Simulation summary

compound; space group; case; functional; remark; result
monoclinic SnGe₂; C2/m; (1 0 0) facet, 12.6 Å layer with hydrogen surface passivation; PBEsol; -; "nucleus-to-nucleus film thickness excluding hydrogen atoms 10.35 Å; minimum interatomic distance excluding H atoms 2.444 Å"
monoclinic HfZr₅CN₅; Cm; -; PBEsol; -; "density of states within about 0.4 eV of the Fermi energy 0.292 states/eV per atom; formation energy referenced to the C2/m phases of Hf₆CN₅ and Zr₆CN₅ -3.520 meV per atom"
triclinic In₄Al₂As₃Sb₃; P1; neutral Sb vacancy (VSb) (next to 4 In), 24-atom supercell; PBE; -; "average outward displacement of the defect's nearest neighbors -0.176 Å; greatest distance moved by any host atom 0.727 Å"
monoclinic CoNiGeSi; P2₁/m; -; PBE; -; density of states within about 0.2 eV of the Fermi energy 0.408 states/eV per atom
Mg3ZnO4; Pm-3m; neutral Mg vacancy, 32-atom cell, from the pure elements; r2SCAN; doubtful: it includes the strain energy of another functional's geometry; energy of formation 8.18 eV
rhombohedral ordered ZnSe₀.₈Te₀.₂; R3m; (112̄0) facet, t_film = 8.0 Å; PBEsol; -; ionization energy 5.60 eV
CdPb; P-6m2; -; PBEsol; -; formation energy 0.08 eV atom⁻¹
hexagonal TaPbS₂; P6₃/mmc; Pb-site Ga (GaPb), dopant: Ga, 25%; AM05; -; density of states within about 0.4 eV of the Fermi energy 0.338 states/eV per atom
monoclinic Pt₃S₂Se₄; Cm; (0 1 0) facet, t_film = 7.4 Å; PBE; -; work function φ 5.03 eV
hexagonal ordered Ta₀.₅Nb₀.₅N; P6̄m2; (112̄0) facet, t_film = 8.8 Å; LDA; -; density of states within about 0.2 eV of the Fermi energy 0.485 states/eV per atom
MgCd2Hg2S2Te3; Cm; -; HSE03; -; calculated E_gap 0.78 eV
trigonal lanthanum yttriate; P3̄m1; (112̄0) facet, t_film = 5.7 Å; MACE-MPA-0 (machine-learned potential); -; surface formation energy 1.17 J/m²